Li2CdGeSe4 (I-42m) / GGA-PBEsol / frequency of the lowest Γ-point optical mode (negative values denote imaginary frequencies) -97.66 1/cm
ZrTe (P-6m2) / PET-MAD-S 1.6 (machine-learned potential) / frequency of the lowest Γ-point optical mode (negative values denote imaginary frequencies) 203.6 1/cm
Pt2AuZn3 (P4/mmm), at a pressure of 3 GPa / GGA-PBEsol / frequency of the lowest Γ-point optical mode (negative values denote imaginary frequencies) 50.05 1/cm
GdSnN (P4/nmm) / HSE / frequency of the lowest Γ-point optical mode (negative values denote imaginary frequencies) 19.09 1/cm
RuAu3 (Pm-3m), in the RuPt3 lattice / DFT-LDA / frequency of the lowest Γ-point optical mode (negative values denote imaginary frequencies) 123.0 1/cm
CdMgSSe (P3m1) / GGA-PBEsol / frequency of the lowest Γ-point optical mode (negative values denote imaginary frequencies) 25.66 1/cm / mean electronic dielectric constant ε_∞ 5.438 / directionally averaged long-wavelength refractive index 2.332 / birefringence (n_e − n_o) 0.011
Ba2Mg3Ge (R-3m) / SevenNet-0 (machine-learned potential) / frequency of the lowest Γ-point optical mode (negative values denote imaginary frequencies) 43.18 1/cm
ordered Sn0.5Si0.5P (I-42d), in the ZnSiP2 lattice / PET-MAD-S 1.6 (machine-learned potential) / frequency of the lowest Γ-point optical mode (negative values denote imaginary frequencies) -120.7 1/cm
Ag2HgSnS4 (I-42m) / r²SCAN / frequency of the lowest Γ-point optical mode (negative values denote imaginary frequencies) 23.36 1/cm
ordered Ge0.5Si0.5C (P-6m2) / r²SCAN+D3(BJ) / frequency of the lowest Γ-point optical mode (negative values denote imaginary frequencies) 38.91 1/cm / orientation-averaged phonon thermal conductivity at 300 K 58.52 W/mK / κ_L (⊥ c, 300 K) 86.53 W/mK / lattice contribution to the c-axis thermal conductivity at 300 K 2.521 W/mK / κ_l,avg (300 K, no isotope scattering) 61.64 W/mK
alpha-KrF2, at a pressure of 8 GPa / r²SCAN+D3(BJ) / frequency of the lowest Γ-point optical mode (negative values denote imaginary frequencies) 226.5 1/cm
ZnAgSb (P4/nmm) / GGA-PBEsol / frequency of the lowest Γ-point optical mode (negative values denote imaginary frequencies) 41.58 1/cm
XA-type Mn2FeAl / HSE12 (remark: doubtful) / frequency of the lowest Γ-point optical mode (negative values denote imaginary frequencies) 162.7 1/cm
Ag5Al (P4/mmm), -1.5% uniaxial deformation along [100] / EAM (force field) / frequency of the lowest Γ-point optical mode (negative values denote imaginary frequencies) 50.18 1/cm
TaNbCu3Al3 (P4mm), (001)-plane biaxial strain: +1.5% / GGA-PBEsol / frequency of the lowest Γ-point optical mode (negative values denote imaginary frequencies) 112.8 1/cm
Na2Li2SrP2 (R-3m) / PET-OMAD-S (machine-learned potential) / frequency of the lowest Γ-point optical mode (negative values denote imaginary frequencies) 105.7 1/cm